Computed values

formula  space group  system  theory  result
Cd3O2Cl2  No. 14  -  r2SCAN  volume 18.5 Å³ per atom
platinum tin telluride (PtSnTe)  No. 29  119Sn nuclear gamma resonance (NGR) spectrum  r2SCAN  isomer shift against CaSnO3 or SnO2 (Sn) 2.01 mm/s; quadrupole splitting (Sn) -1.62 mm/s; field gradient Vzz (Sn) 19.5 ×10²¹ V/m²; field gradient's asymmetry (Sn) 0.14
EuZr(BO3)2  No. 148  -  r2SCAN  nearest neighbours (B–O) 1.37 Å; nearest neighbours (Zr–O) 2.10 Å; nearest neighbours (Eu–O) 2.56 Å
C5H2AgN5  No. 33  -  r2SCAN+rVV10  energy above hull 279 meV/atom; cohesive energy 5.23 eV/atom; density 2.81 g/cm³
C21H15ClO  Cc  -  r2SCAN+rVV10  energy of formation -0.04 eV per atom
SnSb2F8  No. 12  -  r2SCAN+rVV10  electrons per atom (filled shells, Sb 5p) 1.1; band centre from the valence band top (filled shells, Sb 5p) -4.12 eV; electrons per atom (filled shells, F 2p) 5.6; band centre from the valence band top (filled shells, F 2p) -3.69 eV
sodium silver copper fluoride (Na2AgCuF6)  No. 14  -  r2SCAN  energy above hull 0.0 meV/atom; cohesive energy 3.59 eV/atom; density 4.37 g/cm³
Ta2RuPdSn2 intermetallic  No. 122  -  r2SCAN  nearest neighbours (Ta–Ru) 2.64 Å; nearest neighbours (Pd–Sn) 2.67 Å